mullite-type YMn2O5, (010) surface, terminated by 2 O, with Y beneath by r2SCAN+U → change in distance of the outermost O atoms from the slab midplane on relaxation -0.04 Å
AgCd2GaTe4 [I-42m], (001) surface, ending in half a plane of Cd over 2 Te by r2SCAN+rVV10 → change in distance of the outermost Cd atoms from the slab midplane on relaxation -1.54 Å
CeCr4Al8 [I4/mmm], (110) surface, ending in half a plane of Cr over 2 Al by DFT-r2SCAN → change in distance of the outermost Cr atoms from the slab midplane on relaxation -0.14 Å
NaSr3NbO6 [R-3c], (11-20) surface, ending in 2 Sr over 2 O by DFT-r2SCAN → change in distance of the outermost Sr atoms from the slab midplane on relaxation -0.22 Å